Computed values

Nb₂YO₆ [C2/m, no. 12]
functional: r2SCAN meta-GGA
nearest-neighbour bond length d(Nb–O): 1.87 angstrom
nearest-neighbour bond length d(Y–O): 2.27 angstrom

Ca12MgZn5 [Immm]
functional: r2SCAN meta-GGA
smallest zinc–zinc separation d_min: 2.53 angstrom
nearest-neighbour bond length d(Ca–Zn): 3.07 angstrom
nearest-neighbour bond length d(Ca–Mg): 3.56 angstrom

VAlAc₂O₆ [C2/m, no. 12]
functional: r2SCAN+U
nearest-neighbour bond length d(Al–O): 1.91 angstrom
nearest-neighbour bond length d(V–O): 1.98 angstrom
nearest-neighbour bond length d(Ac–O): 2.67 angstrom

GaMg₁₄Sb [P6̄m2, no. 187]
functional: r2SCAN meta-GGA
nearest-neighbour bond length d(Mg–Ga): 3.10 angstrom
smallest magnesium–magnesium separation d_min: 3.11 angstrom
nearest-neighbour bond length d(Mg–Sb): 3.14 angstrom